DFT results

formula; system; method; remark; log10 of the backward rate constant in s⁻¹ (300 °C, per site at unit coverages)
Si3H8* dissociation to SiH3SiHSiH3* and H* on N(CH3)2-precovered (3.7 nm⁻²), Si-terminated C54-TiSi2(111); A = 1.36 nm²; harmonic transition-state theory on rev-vdW-DF2; "this method missed its lab check on clean surfaces' barriers; the surface itself rearranges; the layer rearranges into a higher form than its reference, and a lower one may exist"; 7.3
reaction Ru(CH3)Cp(CO)2* + H* → Ru(CH3)(CO)2* + CpH* on Ru(0001); -; harmonic transition-state theory on rev-vdW-DF2; "this method missed its lab check on barriers; a ligand is bound by another atom than usual; only an estimate, as no saddle converged"; 2.1